SrCaLuInTe4 (P2/m), temperature: 300 by DFT-r2SCAN => lattice thermal conductivity along the most conductive direction at 300 K (BTE, r2SCAN) 1.96 W m⁻¹ K⁻¹, isotopically pure average lattice thermal conductivity at 300 K (r2SCAN, BTE) 1.81 W m⁻¹ K⁻¹, r2SCAN four-phonon scattering fraction for heat-carrying modes at 300 K 18 %, phonon mean free path at 50% cumulative lattice thermal conductivity at 300 K (BTE, r2SCAN) 15.9 nm, BTE-calculated LTC along the a axis at 300 K using r2SCAN 1.81 W m⁻¹ K⁻¹, lattice thermal cond. κ_latt ∥ b (T = 300 K, r2SCAN, Boltzmann eq.) 1.96 W m⁻¹ K⁻¹
Ca2AlSbO6 (P2_1/c), temperature: 300 by DFT-r2SCAN => lattice thermal conductivity along the most conductive direction at 300 K (BTE, r2SCAN) 8.53 W m⁻¹ K⁻¹, isotopically pure average lattice thermal conductivity at 300 K (r2SCAN, BTE) 7.82 W m⁻¹ K⁻¹, 4ph scattering rate Γ_4ph normalised by the total rate for heat-carrying modes at 300 K (BTE with r2SCAN force constants) 6.0 %, phonon mean free path at 50% cumulative lattice thermal conductivity at 300 K (BTE, r2SCAN) 45.2 nm, BTE-calculated LTC along the a axis at 300 K using r2SCAN 7.64 W m⁻¹ K⁻¹, lattice thermal cond. κ_latt ∥ b (T = 300 K, r2SCAN, Boltzmann eq.) 7.39 W m⁻¹ K⁻¹
BeAl2GeN4 (Pmn2_1), temperature: 300 by DFT-r2SCAN => lattice thermal conductivity along the most conductive direction at 300 K (BTE, r2SCAN) 78.70 W m⁻¹ K⁻¹, isotopically pure average lattice thermal conductivity at 300 K (r2SCAN, BTE) 84.56 W m⁻¹ K⁻¹, 4ph scattering rate Γ_4ph normalised by the total rate for heat-carrying modes at 300 K (BTE with r2SCAN force constants) 1.4 %, phonon mean free path at 50% cumulative lattice thermal conductivity at 300 K (BTE, r2SCAN) 310.0 nm, BTE-calculated LTC along the a axis at 300 K using r2SCAN 78.70 W m⁻¹ K⁻¹, lattice thermal cond. κ_latt ∥ b (T = 300 K, r2SCAN, Boltzmann eq.) 74.85 W m⁻¹ K⁻¹
GaAl2As3 (Imm2), temperature: 300 by DFT-r2SCAN => lattice thermal conductivity along the most conductive direction at 300 K (BTE, r2SCAN) 49.03 W m⁻¹ K⁻¹, isotopically pure average lattice thermal conductivity at 300 K (r2SCAN, BTE) 45.78 W m⁻¹ K⁻¹, 4ph scattering rate Γ_4ph normalised by the total rate for heat-carrying modes at 300 K (BTE with r2SCAN force constants) 9.8 %, phonon mean free path at 50% cumulative lattice thermal conductivity at 300 K (BTE, r2SCAN) 353.9 nm, BTE-calculated LTC along the a axis at 300 K using r2SCAN 49.03 W m⁻¹ K⁻¹, lattice thermal cond. κ_latt ∥ b (T = 300 K, r2SCAN, Boltzmann eq.) 42.87 W m⁻¹ K⁻¹
TlLaTeSe (F-43m), temperature: 300 by r2SCAN+rVV10 => lattice thermal conductivity along the most conductive direction at 300 K (BTE, r2SCAN) 0.90 W m⁻¹ K⁻¹, isotopically pure average lattice thermal conductivity at 300 K (r2SCAN, BTE) 0.91 W m⁻¹ K⁻¹, 4ph scattering rate Γ_4ph normalised by the total rate for heat-carrying modes at 300 K (BTE with r2SCAN force constants) 10.9 %, phonon mean free path at 50% cumulative lattice thermal conductivity at 300 K (BTE, r2SCAN) 29.7 nm, BTE-calculated LTC along the a axis at 300 K using r2SCAN 0.90 W m⁻¹ K⁻¹, lattice thermal cond. κ_latt ∥ b (T = 300 K, r2SCAN, Boltzmann eq.) 0.90 W m⁻¹ K⁻¹
Rb2CdZn2GeTe6 (P2_12_12_1) by DFT-r2SCAN => lattice thermal conductivity along the most conductive direction at 300 K (BTE, r2SCAN) 0.68 W m⁻¹ K⁻¹
GaBP2 (P-4m2), temperature: 300, grain: 20 by DFT-r2SCAN => lattice thermal conductivity along the most conductive direction at 300 K (BTE, r2SCAN) 91.17 W m⁻¹ K⁻¹, isotopically pure average lattice thermal conductivity at 300 K (r2SCAN, BTE) 88.27 W m⁻¹ K⁻¹, 4ph scattering rate Γ_4ph normalised by the total rate for heat-carrying modes at 300 K (BTE with r2SCAN force constants) 4.4 %, phonon mean free path at 50% cumulative lattice thermal conductivity at 300 K (BTE, r2SCAN) 278.5 nm, BTE-calculated LTC along the a axis at 300 K using r2SCAN 91.17 W m⁻¹ K⁻¹, lattice thermal cond. κ_latt ∥ b (T = 300 K, r2SCAN, Boltzmann eq.) 91.17 W m⁻¹ K⁻¹
RbGaP2 (P2_1), temperature: 300 by DFT-r2SCAN => lattice thermal conductivity along the most conductive direction at 300 K (BTE, r2SCAN) 2.71 W m⁻¹ K⁻¹, isotopically pure average lattice thermal conductivity at 300 K (r2SCAN, BTE) 2.22 W m⁻¹ K⁻¹, 4ph scattering rate Γ_4ph normalised by the total rate for heat-carrying modes at 300 K (BTE with r2SCAN force constants) 7.3 %, phonon mean free path at 50% cumulative lattice thermal conductivity at 300 K (BTE, r2SCAN) 29.3 nm, BTE-calculated LTC along the a axis at 300 K using r2SCAN 2.70 W m⁻¹ K⁻¹, lattice thermal cond. κ_latt ∥ b (T = 300 K, r2SCAN, Boltzmann eq.) 2.67 W m⁻¹ K⁻¹
AlNbO3 (P-6m2), temperature: 300 by DFT-r2SCAN => lattice thermal conductivity along the most conductive direction at 300 K (BTE, r2SCAN) 56.24 W m⁻¹ K⁻¹, isotopically pure average lattice thermal conductivity at 300 K (r2SCAN, BTE) 45.56 W m⁻¹ K⁻¹, 4ph scattering rate Γ_4ph normalised by the total rate for heat-carrying modes at 300 K (BTE with r2SCAN force constants) 3.8 %, phonon mean free path at 50% cumulative lattice thermal conductivity at 300 K (BTE, r2SCAN) 60.0 nm, BTE-calculated LTC along the a axis at 300 K using r2SCAN 56.24 W m⁻¹ K⁻¹, lattice thermal cond. κ_latt ∥ b (T = 300 K, r2SCAN, Boltzmann eq.) 56.24 W m⁻¹ K⁻¹
BePd2S3 (I-4m2), temperature: 300 by DFT-r2SCAN => lattice thermal conductivity along the most conductive direction at 300 K (BTE, r2SCAN) 49.83 W m⁻¹ K⁻¹, isotopically pure average lattice thermal conductivity at 300 K (r2SCAN, BTE) 43.71 W m⁻¹ K⁻¹, 4ph scattering rate Γ_4ph normalised by the total rate for heat-carrying modes at 300 K (BTE with r2SCAN force constants) 8.0 %, phonon mean free path at 50% cumulative lattice thermal conductivity at 300 K (BTE, r2SCAN) 159.7 nm, BTE-calculated LTC along the a axis at 300 K using r2SCAN 49.83 W m⁻¹ K⁻¹, lattice thermal cond. κ_latt ∥ b (T = 300 K, r2SCAN, Boltzmann eq.) 49.83 W m⁻¹ K⁻¹
Ba2AuP (Fm-3m), temperature: 300 by DFT-r2SCAN => lattice thermal conductivity along the most conductive direction at 300 K (BTE, r2SCAN) 1.17 W m⁻¹ K⁻¹, isotopically pure average lattice thermal conductivity at 300 K (r2SCAN, BTE) 1.17 W m⁻¹ K⁻¹, 4ph scattering rate Γ_4ph normalised by the total rate for heat-carrying modes at 300 K (BTE with r2SCAN force constants) 15.1 %, phonon mean free path at 50% cumulative lattice thermal conductivity at 300 K (BTE, r2SCAN) 4.8 nm, BTE-calculated LTC along the a axis at 300 K using r2SCAN 1.17 W m⁻¹ K⁻¹, lattice thermal cond. κ_latt ∥ b (T = 300 K, r2SCAN, Boltzmann eq.) 1.17 W m⁻¹ K⁻¹
AgCuInGaTe4 (I-4), temperature: 300 by r2SCAN+rVV10 => lattice thermal conductivity along the most conductive direction at 300 K (BTE, r2SCAN) 3.57 W m⁻¹ K⁻¹, isotopically pure average lattice thermal conductivity at 300 K (r2SCAN, BTE) 3.48 W m⁻¹ K⁻¹, 4ph scattering rate Γ_4ph normalised by the total rate for heat-carrying modes at 300 K (BTE with r2SCAN force constants) 22.0 %, phonon mean free path at 50% cumulative lattice thermal conductivity at 300 K (BTE, r2SCAN) 116.5 nm, BTE-calculated LTC along the a axis at 300 K using r2SCAN 3.57 W m⁻¹ K⁻¹, lattice thermal cond. κ_latt ∥ b (T = 300 K, r2SCAN, Boltzmann eq.) 3.57 W m⁻¹ K⁻¹
MgSb2Te4 (R-3m), temperature: 300 by r2SCAN+rVV10 => lattice thermal conductivity along the most conductive direction at 300 K (BTE, r2SCAN) 2.07 W m⁻¹ K⁻¹, 4ph scattering rate Γ_4ph normalised by the total rate for heat-carrying modes at 300 K (BTE with r2SCAN force constants) 8.2 %, phonon mean free path at 50% cumulative lattice thermal conductivity at 300 K (BTE, r2SCAN) 17.7 nm, BTE-calculated LTC along the a axis at 300 K using r2SCAN 2.07 W m⁻¹ K⁻¹, lattice thermal cond. κ_latt ∥ b (T = 300 K, r2SCAN, Boltzmann eq.) 2.07 W m⁻¹ K⁻¹, phonon thermal conductivity along the c axis at 300 K from r2SCAN Boltzmann transport calculations 0.62 W m⁻¹ K⁻¹
CsZr4O4(AsO4)3 (P-42m), temperature: 300 by DFT-r2SCAN => lattice thermal conductivity along the most conductive direction at 300 K (BTE, r2SCAN) 1.53 W m⁻¹ K⁻¹, isotopically pure average lattice thermal conductivity at 300 K (r2SCAN, BTE) 1.53 W m⁻¹ K⁻¹, 4ph scattering rate Γ_4ph normalised by the total rate for heat-carrying modes at 300 K (BTE with r2SCAN force constants) 24.8 %, phonon mean free path at 50% cumulative lattice thermal conductivity at 300 K (BTE, r2SCAN) 15.8 nm, BTE-calculated LTC along the a axis at 300 K using r2SCAN 1.53 W m⁻¹ K⁻¹, lattice thermal cond. κ_latt ∥ b (T = 300 K, r2SCAN, Boltzmann eq.) 1.53 W m⁻¹ K⁻¹
KSrBi (Pnma), temperature: 300 by r2SCAN+rVV10 => lattice thermal conductivity along the most conductive direction at 300 K (BTE, r2SCAN) 1.17 W m⁻¹ K⁻¹, isotopically pure average lattice thermal conductivity at 300 K (r2SCAN, BTE) 0.96 W m⁻¹ K⁻¹, 4ph scattering rate Γ_4ph normalised by the total rate for heat-carrying modes at 300 K (BTE with r2SCAN force constants) 9.1 %, phonon mean free path at 50% cumulative lattice thermal conductivity at 300 K (BTE, r2SCAN) 27.5 nm, BTE-calculated LTC along the a axis at 300 K using r2SCAN 0.67 W m⁻¹ K⁻¹, lattice thermal cond. κ_latt ∥ b (T = 300 K, r2SCAN, Boltzmann eq.) 1.17 W m⁻¹ K⁻¹
CaMgSn2O6 (R3), temperature: 300 by DFT-r2SCAN => lattice thermal conductivity along the most conductive direction at 300 K (BTE, r2SCAN) 9.99 W m⁻¹ K⁻¹, isotopically pure average lattice thermal conductivity at 300 K (r2SCAN, BTE) 9.27 W m⁻¹ K⁻¹, 4ph scattering rate Γ_4ph normalised by the total rate for heat-carrying modes at 300 K (BTE with r2SCAN force constants) 3.5 %, phonon mean free path at 50% cumulative lattice thermal conductivity at 300 K (BTE, r2SCAN) 71.2 nm, BTE-calculated LTC along the a axis at 300 K using r2SCAN 9.99 W m⁻¹ K⁻¹, lattice thermal cond. κ_latt ∥ b (T = 300 K, r2SCAN, Boltzmann eq.) 9.99 W m⁻¹ K⁻¹
chalcopyrite MnGeP2, temperature: 300 by DFT-r2SCAN (remark: without scattering by spins) => lattice thermal conductivity along the most conductive direction at 300 K (BTE, r2SCAN) 17.37 W m⁻¹ K⁻¹, isotopically pure average lattice thermal conductivity at 300 K (r2SCAN, BTE) 15.89 W m⁻¹ K⁻¹, BTE-calculated LTC along the a axis at 300 K using r2SCAN 14.61 W m⁻¹ K⁻¹, lattice thermal cond. κ_latt ∥ b (T = 300 K, r2SCAN, Boltzmann eq.) 14.61 W m⁻¹ K⁻¹, phonon thermal conductivity along the c axis at 300 K from r2SCAN Boltzmann transport calculations 17.37 W m⁻¹ K⁻¹
Bi3Al5O12 (Ia-3d) by DFT-r2SCAN => lattice thermal conductivity along the most conductive direction at 300 K (BTE, r2SCAN) 2.19 W m⁻¹ K⁻¹
ordered Cd0.5Zn0.5GeAs2 (I-4) by DFT-r2SCAN => lattice thermal conductivity along the most conductive direction at 300 K (BTE, r2SCAN) 10.34 W m⁻¹ K⁻¹
α-V2O5 (Pmmn), temperature: 300 by r2SCAN+rVV10 => lattice thermal conductivity along the most conductive direction at 300 K (BTE, r2SCAN) 11.00 W m⁻¹ K⁻¹, isotopically pure average lattice thermal conductivity at 300 K (r2SCAN, BTE) 7.00 W m⁻¹ K⁻¹, 4ph scattering rate Γ_4ph normalised by the total rate for heat-carrying modes at 300 K (BTE with r2SCAN force constants) 12.1 %, phonon mean free path at 50% cumulative lattice thermal conductivity at 300 K (BTE, r2SCAN) 14.9 nm, BTE-calculated LTC along the a axis at 300 K using r2SCAN 6.27 W m⁻¹ K⁻¹, lattice thermal cond. κ_latt ∥ b (T = 300 K, r2SCAN, Boltzmann eq.) 11.00 W m⁻¹ K⁻¹ [measured: thermal conductivity 4.4 W/(m K) (298 K)]
NaAg3Si2O6 (Pca2_1), temperature: 300 by r2SCAN+rVV10 => lattice thermal conductivity along the most conductive direction at 300 K (BTE, r2SCAN) 1.55 W m⁻¹ K⁻¹, isotopically pure average lattice thermal conductivity at 300 K (r2SCAN, BTE) 1.14 W m⁻¹ K⁻¹, 4ph scattering rate Γ_4ph normalised by the total rate for heat-carrying modes at 300 K (BTE with r2SCAN force constants) 13.4 %, phonon mean free path at 50% cumulative lattice thermal conductivity at 300 K (BTE, r2SCAN) 1.7 nm, BTE-calculated LTC along the a axis at 300 K using r2SCAN 0.84 W m⁻¹ K⁻¹, lattice thermal cond. κ_latt ∥ b (T = 300 K, r2SCAN, Boltzmann eq.) 1.55 W m⁻¹ K⁻¹
MgNiF6 (R-3), temperature: 300 by DFT-r2SCAN => lattice thermal conductivity along the most conductive direction at 300 K (BTE, r2SCAN) 12.24 W m⁻¹ K⁻¹, isotopically pure average lattice thermal conductivity at 300 K (r2SCAN, BTE) 10.28 W m⁻¹ K⁻¹, 4ph scattering rate Γ_4ph normalised by the total rate for heat-carrying modes at 300 K (BTE with r2SCAN force constants) 10.8 %, phonon mean free path at 50% cumulative lattice thermal conductivity at 300 K (BTE, r2SCAN) 36.8 nm, BTE-calculated LTC along the a axis at 300 K using r2SCAN 9.21 W m⁻¹ K⁻¹, lattice thermal cond. κ_latt ∥ b (T = 300 K, r2SCAN, Boltzmann eq.) 9.21 W m⁻¹ K⁻¹
Na2Li2B2O5 (Cmcm) by DFT-r2SCAN => lattice thermal conductivity along the most conductive direction at 300 K (BTE, r2SCAN) 4.18 W m⁻¹ K⁻¹
Tl2LuSc5Te10 (C2/m), temperature: 300 by DFT-r2SCAN => lattice thermal conductivity along the most conductive direction at 300 K (BTE, r2SCAN) 0.64 W m⁻¹ K⁻¹, isotopically pure average lattice thermal conductivity at 300 K (r2SCAN, BTE) 0.42 W m⁻¹ K⁻¹, 4ph scattering rate Γ_4ph normalised by the total rate for heat-carrying modes at 300 K (BTE with r2SCAN force constants) 19.4 %, phonon mean free path at 50% cumulative lattice thermal conductivity at 300 K (BTE, r2SCAN) 2.0 nm, BTE-calculated LTC along the a axis at 300 K using r2SCAN 0.22 W m⁻¹ K⁻¹, lattice thermal cond. κ_latt ∥ b (T = 300 K, r2SCAN, Boltzmann eq.) 0.64 W m⁻¹ K⁻¹